DFT results

SnNi<sub>7</sub> in P-6m2, (0001) in-plane biaxial strain of -1.2% | DFT (r2SCAN) | density of states within about 0.2 eV of the Fermi level: 1.202 states/eV per atom | spin polarisation near the Fermi level: -68.81 % | largest spin moment on one atom: 0.770 μB | energy relative to the unstrained cell: 3.926 meV/atom | mean in-plane stress, positive in tension: -4.381 GPa
Ni<sub>4</sub>Hf<sub>3</sub> in I4/mmm | BEEF-vdW | density of states within about 0.2 eV of the Fermi level: 0.971 states/eV per atom
Au<sub>2</sub>Zr<sub>2</sub>C in R-3m, using the Ti<sub>2</sub>Au<sub>2</sub>C cell parameters | DFT-PBEsol | density of states within about 0.2 eV of the Fermi level: 0.339 states/eV per atom | shear modulus (Hill average): 94.79 GPa | Young's modulus (Hill average): 256.3 GPa | elastic constant C11: 365.2 GPa | elastic constant C12: 203.1 GPa | elastic constant C13: 251.6 GPa
Gd<sub>3</sub>S<sub>2</sub>F<sub>4</sub> in I4/mmm, uniaxial strain ∥ [001]: -1.5% | HSEsol | density of states within about 0.2 eV of the Fermi level: 0.172 states/eV per atom | spin polarisation near the Fermi level: 57.02 % | largest spin moment on one atom: 7.022 μB | energy relative to the unstrained cell: 1.394 meV/atom | uniaxial stress, positive in tension: -1.921 GPa